DFT results

## KFrF2 [#166]
HSE06+BSE results
exciton binding energy (lowest direct state): 0.953 eV
lowest optically allowed excitonic transition energy: 6.073 eV
real part of the complex refractive index at 589 nm with excitonic effects: 1.603

## perovskite KZnF3 [Pm-3m], +1.5% biaxial strain in the (001) plane
G0W0+BSE results
exciton binding energy (lowest direct state): 1.202 eV
lowest optically allowed excitonic transition energy: 8.478 eV
real part of the complex refractive index at 589 nm with excitonic effects: 1.504
measured: unstrained KZnF3 (Pm-3m): refractive index 1.53 (at 589 nm)

## beta-Al2TiO5 [Cmcm], +2.4% uniaxial strain along [010]
HSE06+BSE results
exciton binding energy (lowest direct state): 1.059 eV
lowest optically allowed excitonic transition energy: 3.960 eV
real part of the complex refractive index at 589 nm with excitonic effects: 2.053
measured: unstrained Al2TiO5 (Cmcm): refractive index 2.06 (at 589 nm, greatest principal value)

## TiP2O6F2 [P-3m1], +1.5% biaxial strain in the (0001) plane, other dimensions held
HSE06+BSE results
exciton binding energy (lowest direct state): 1.409 eV
lowest optically allowed excitonic transition energy: 3.109 eV

## LiO [#136], uniaxial strain ε = +1.6% along [100]
HSE06+BSE results
exciton binding energy (lowest direct state): 3.838 eV
lowest optically allowed excitonic transition energy: 4.934 eV

## CdScTlF6 [#149], with the lattice vectors of CsScCdF6
HSE06+BSE results
exciton binding energy (lowest direct state): 1.861 eV
lowest optically allowed excitonic transition energy: 5.160 eV
real part of the complex refractive index at 589 nm with excitonic effects: 1.659

## YKFr2Cl6 [#225]
HSE06+BSE results
exciton binding energy (lowest direct state): 1.597 eV
lowest optically allowed excitonic transition energy: 5.123 eV
real part of the complex refractive index at 589 nm with excitonic effects: 1.794

## CsIF6 [R-3], +1% biaxial strain in the (10-10) plane
G0W0+BSE results
exciton binding energy (lowest direct state): 2.327 eV
lowest optically allowed excitonic transition energy: 5.104 eV
real part of the complex refractive index at 589 nm with excitonic effects: 1.580